DFT results

[PET-OMat-S (machine-learned potential)] Zr₂Pt₂GeSi in R3m: bulk modulus = 151 GPa
[HSE12s] CoAl₂ in Cmcm: bulk modulus = 155 GPa
[PET-OMat-S (machine-learned potential)] Ba₅Mg in P4/mmm: bulk modulus = 9 GPa
[GGA-PBEsol] NbV2RuN4 in P3m1: bulk modulus = 341 GPa
[SevenNet-0 (machine-learned potential)] TaTiCN in P-6m2: bulk modulus = 249 GPa
[PET-OMat-S (machine-learned potential)] MgTiSe₃ in R-3: bulk modulus = 56 GPa
[Stillinger-Weber (force field)] CdHgZn₂S₄ in R3m: bulk modulus = 82 GPa
[GGA-PBEsol] SrMgNiGa in R3m: bulk modulus = 43 GPa
[PET-OMat-S+D3(BJ) (machine-learned potential)] CsKS in F-43m: bulk modulus = 18 GPa
[GGA-PBEsol] CsHg₂InSe₄ in I222: bulk modulus = 15 GPa
[SevenNet-l3i5 (machine-learned potential)] Ga₄PAsSb₂ in R3m: bulk modulus = 52 GPa
[GGA-PBEsol] Lu₂AgC in R-3m: bulk modulus = 88 GPa
[PET-OMat-S (machine-learned potential)] Ca₂Pt₃Au in R-3m: bulk modulus = 113 GPa
[r²SCAN] InGaAl₂P₄ in P-4m2: bulk modulus = 85 GPa
[MACE-MPA-0 (machine-learned potential)] BaZn₂Si in R-3m: bulk modulus = 40 GPa
[vdW-DF] NaCuSe in P-6m2: bulk modulus = 36 GPa
[HSE] Sc₃FeRh₂ in P4/mmm (remark: doubtful): bulk modulus = 113 GPa
[GGA-PBEsol] BaSn₂Te₃ in P-3m1: bulk modulus = 41 GPa
[rVV10] Nb₃ZrS₅Te₃ in P3m1: bulk modulus = 40 GPa
[GGA-PBEsol] ZrNbMoN3 in P6322: bulk modulus = 314 GPa
[optPBE-vdW] Zr₃S₅Te in P3m1: bulk modulus = 30 GPa
[PET-OMat-S (machine-learned potential)] SrLaRh2N2 in P-4m2: bulk modulus = 104 GPa
[PET-OMat-S (machine-learned potential)] V6NiPt in Pm-3: bulk modulus = 199 GPa
[GGA-PBEsol] HfZrC in Pmn2₁: bulk modulus = 174 GPa